Computed values

the reaction MoH(Cp)* → Mo(Cp)* + H* on Si-terminated Mo5Si3(110) | rev-vdW-DF2 (remark: this method missed its lab check) | activation barrier relative to the adsorbed reactant: 0.07 eV
F-decorated As vacancy near the Al2O3 interface on the In-terminated InAs(001) surface, 2.0 Å into InAs from interface 1 (cation-terminated top (001) face of InAs, in contact with Al2O3) | HSE06 hybrid DFT (remark: one site in one model; a nearby site is lower; a lower state of another sort isn't counted; includes a wider rearrangement of the stack; the defect moves or rebonds away from this site; its depth differs with its charge; not checked against measurements) | fluorine binding energy (positive when bound, relative to the free atom) for a charge-conserving reaction at q = +1: 3.58 eV | binding energy relative to an isolated F atom with the Fermi level at the conduction band minimum of InAs (positive = bound): 4.09 eV
aqueous-phase breaking of the Si–O bond in SiF-O by HF at a corner of the triangular prism Si6O9, on the edge linking its two triangles, the remaining corners H-terminated, as a cluster model of SiO2, 3 extra explicit H2O, [etchant] = 1 M, associative pathway | ωB97M-V/SMD//B3LYP-D4 (remark: this method missed its lab check) | IM3 adduct electronic energy (vs. free reactants): -26.7 kJ/mol | electronic energy of the fourth transition structure (breaking of the Si–O bond) measured from the reactants at infinite separation: -20.7 kJ/mol | Eel(product complex) − Eel(separated reactants): -26.8 kJ/mol
amorphous InGaO_x (In/Ga = 1/2), O atom (neighbours Ga at 1.88 Å (which has 5 O), In at 2.06 Å (6 O), In at 2.17 Å (6 O); 3.12 Å from the defect) at an O vacancy (charge 0; the missing O was bonded to 3 Ga; nearest metals Ga at 1.5 Å, Ga at 1.5 Å, Ga at 2.4 Å, Ga at 3.0 Å and Ga at 3.0 Å) | r²SCAN with half a core hole (remark: such values missed their lab check; a learned potential made the glass) | defect-induced shift of the same atom's O K-edge onset: -0.61 eV | O K-edge absorption centroid shift relative to the same atom without the defect: 0.22 eV
zinc-blende GaP, complex formed by the H interstitial and a Ga vacancy defect, charge 0, spin 1, about C3v symmetry, nucleus: P with 3 Ga at 2.34 to 2.36 Å, with the most spin, mean of 3 alike | PBEsol on HSE06 geometries | Voronoi spin population of the atom: 0.334 electrons
the reaction Si3H8* → SiH3SiH2* + SiH3* on Si-terminated PtSi(011) (axes b < a < c) precovered with 15.8 Si per nm², 1.58 nm² cell | harmonic transition-state theory on rev-vdW-DF2 (remark: this method missed its lab check on clean surfaces' barriers; the surface itself rearranges; the layer rearranges into a lower form than its reference; the search may have missed a lower arrangement of the layer) | log10(k_rev/s⁻¹) at 300 °C, per site at unit coverages: -8.9
amorphous In-Ga-Zn-O (In:Ga:Zn = 1:1:2), O atom (neighbours Ga at 1.83 Å (which has 4 O), Zn at 1.92 Å (4 O), Zn at 1.92 Å (4 O); 3.45 Å from the defect) at an O vacancy (charge +2; the missing O was bonded to 4 Zn; nearest metals Zn at 2.2 Å, Zn at 2.5 Å, Zn at 2.6 Å, Ga at 3.3 Å and Ga at 3.6 Å) | r²SCAN with half a core hole (remark: such values missed their lab check; a learned potential made the glass) | defect-induced shift of the same atom's O K-edge onset: -0.68 eV | O K-edge absorption centroid shift relative to the same atom without the defect: 0.17 eV
clean (0001) surface of ruthenium, band of the antisymmetric C-H stretch of CH3 bonded to In (4 modes per cell) at the reacting site after the step InMe3 → InMe2* + Me*, cell area 1.0 nm² | r²SCAN+rVV10 (remark: not checked against measurements; the product may have lower forms) | IIR per cell (E ⊥ surface): 9.7 km/mol
rutile SnO2 (space group P42/mnm), Ga on Sn's site next to a vacancy of O, charge +2, spin 1/2, about Cs symmetry, nucleus: Sn with 6 O at 2.04 to 2.08 Å, 4.7 Å from the atom with the most spin | DD-PBE0 on HSE06 geometries | Voronoi spin population of the atom: 0.000 electrons
gas-phase reaction CH3CH2NCH2 → C2H4 + CH2NH | r²SCAN+rVV10//PBE0-D3(BJ) (remark: not checked against measurements) | ΔH_298K of reaction: 102.6 kJ/mol
hydroxyl-covered monoclinic HfO2(001) with a bridging OH density of 7.6 × 10¹⁴ cm⁻², F atom (bonded to Xe) of intact adsorbed XeF2, coverage = 0.95/nm2 | r²SCAN ΔSCF on r²SCAN+rVV10 geometries (remark: its lab check passed, but had no case like this; at best metastable, as a reacted form is lower; less sure, as electrons probably drifted into a level that the hole pulls down) | binding energy Eb of the fluorine 1s level with respect to the vacuum level of the surface without adsorbates (calibrated to one measured line): 690.27 eV
lone zinc adatom on monolayer MoTe2 | transition-state theory on r²SCAN+rVV10 (remark: this method missed its lab check on barriers; only a scale, as the barrier is under 3 kT) | per-path rate constant for hopping in the lowest-barrier direction at 25 °C: 2.3e+11 s⁻¹ | per-path rate constant for hopping in the lowest-barrier direction at 100 °C: 3e+11 s⁻¹ | per-path rate constant for hopping in the lowest-barrier direction at 250 °C: 4.2e+11 s⁻¹ | per-path rate constant for hopping in the lowest-barrier direction at 400 °C: 5e+11 s⁻¹